Calculated properties

Ca₂ZnSb₂ (space group C2/m); r²SCAN; mass density 4.715 g/cm³; average nearest-neighbour interatomic distance 2.870 angstrom; lattice parameter along the a axis 12.28 angstrom; unit-cell parameter b 4.379 angstrom; unit-cell parameter c 11.82 angstrom; lattice angle β of the conventional cell 120.4 degrees
Hf₂Zr₂CN₃ (space group P3m1), +1.5% biaxial strain in the (0001) plane; r²SCAN; theoretical E_g 0.00 eV
CoPSiO (space group Pmc21); PBEsol; mass density 3.877 g/cm³; average nearest-neighbour interatomic distance 1.929 angstrom; lattice parameter along the a axis 3.497 angstrom; unit-cell parameter b 7.993 angstrom; unit-cell parameter c 4.107 angstrom; mean distance d_avg of the 5 nearest atoms from the Co site 2.301 angstrom
CaPt₂GaSi (space group P4/nmm); SCAN; V/N 17.5 Å^3/atom
C₁₄H₄S₁₂ (space group P-1), +3% uniaxial strain along [010]; HSE06+D3; unit-cell parameter b 6.726 angstrom; average nearest-neighbour interatomic distance 1.432 angstrom; minimum first-shell distance around C 1.085 angstrom; longest C–neighbour distance in the first coordination sphere 1.349 angstrom
Ti₂Zr₂S₇Se (space group P3m1); r2SCAN+D3(BJ); median optical transition energy 2.739 eV
Zn₂LaBiO₆ (space group R-3); HSE06; conduction-band effective mass 0.45 mₑ
Sc4CoCu3 (space group P4/mmm); WC (remark: doubtful); largest atomic spin magnetic moment 0.556 μ_B
CrSi (space group P213); r²SCAN; lattice parameter along the a axis 4.558 angstrom; mass density 5.618 g/cm³; average nearest-neighbour interatomic distance 2.283 angstrom; minimum first-shell distance around Cr 2.283 angstrom; longest Cr–neighbour distance in the first coordination sphere 2.796 angstrom; vs experimental value: a = 4.62 Å (B20 (FeSi type)), density = 5.44 g/cm³ (FeSi type)
niobium monoxide (NbO) (space group P-6m2); OFR2; theoretical E_g 0.00 eV; vs experimental value: NbO (NaCl type, Pm-3m): band gap = 0 eV (a metal, no gap)
rubidium hexafluororuthenate(V) (RbRuF₆) (space group R-3m); PBEsol+DMFT; maximum dynamically screened moment of a d shell in the paramagnetic state 2.618 μ_B; maximum instantaneous local moment of a d shell 2.852 μ_B
Cu₇Cd (space group Fm-3m), at 5 GPa; LDA; theoretical E_g 0.00 eV
Ba₄CrCuF₁₂ (space group C2/m); r²SCAN; magnetization M 0.17 Bohr magnetons per atom
CrPt₅ (space group Pm), +1.2% uniaxial strain along [010]; PBEsol; lattice parameter along the a axis 2.728 angstrom; unit-cell parameter b 4.609 angstrom; unit-cell parameter c 7.175 angstrom; mass density 19.26 g/cm³; average nearest-neighbour interatomic distance 2.667 angstrom; minimum first-shell distance around Pt 2.622 angstrom
In₃AlP₃As (space group Cm), -1.2% biaxial strain in the (010) plane; r²SCAN; hole effective mass (harmonic mean over directions) 0.222 mₑ; strain energy E_s 3.181 meV/atom; average of the two in-plane principal stresses (tension taken as positive) -1.718 GPa
Ca₃RhCu (space group P2₁/m); r²SCAN; density of states within about 0.2 eV of the Fermi energy 0.370 states/eV per atom
HfTiGe₂O₈ (space group Imm2), +1.5% biaxial strain in the (001) plane; LDA; theoretical E_g 1.56 eV
GaAl₄As₅ (space group I-4m2); HSE06; ΔE_f -0.61 eV atom⁻¹
Pb₅S₂I₆ (space group C2/m); SCAN; conduction-band effective mass 0.45 mₑ
Au₂GaSn₂ (space group Cmc2₁); PBEsol; theoretical E_g 0.00 eV
LuAuAg (space group I4mm); LDA; V/N 18.8 Å^3/atom
Ba2Y2O5 (space group P21/c), on the lattice of Ba2Bi2O5; r²SCAN; imaginary refractive index (589 nm) 0.000
WReSeS₃, 2D sheet, +1% uniaxial strain along a shortest lattice vector; PET-OMAD-S (machine-learned potential); strain energy E_s 0.751 meV/atom; 2D uniaxial stress σ (positive in tension) 0.895 N/m
YNbSe4 (space group C2/c); PBEsol; V/N 23.9 Å^3/atom
TaW2 (space group P63/mmc); SevenNet-0 (machine-learned potential); shear modulus (VRH average) 44.61 GPa; Hill Young's modulus E_H 126.3 GPa; C11 321.5 GPa; C12 218.4 GPa; C13 209.0 GPa; C33 322.4 GPa
wolframite-type scandium tantalate, +1.2% uniaxial strain along [010]; r²SCAN; strain energy E_s 0.782 meV/atom; σ (uniaxial, tension positive) 2.017 GPa
HfZr2O (space group C2), at 12 GPa; PBEsol; density of states within about 0.2 eV of the Fermi energy 0.591 states/eV per atom
strontium nitride (Sr₃N₂) (space group C2/m), -1.5% uniaxial strain along [100]; PET-OMat-S (machine-learned potential); strain energy E_s 0.716 meV/atom; σ (uniaxial, tension positive) -0.690 GPa
Ge₆SiC (space group P3m1), -1.2% biaxial strain in the (0001) plane; PBEsol; V/N 19.3 Å^3/atom
ZrP₂O₆H₂ (space group P-3m1), +1.6% biaxial strain in the (0001) plane, other dimensions held; r2SCANh; theoretical E_g^dir 5.664 eV
Li₂BaCrO₄ (space group I-42m), spins parallel; HSE06; magnetization M 0.25 Bohr magnetons per atom
Lu4ScAl5 (space group P4/mmm); PBEsol; density of states within about 0.2 eV of the Fermi energy 0.415 states/eV per atom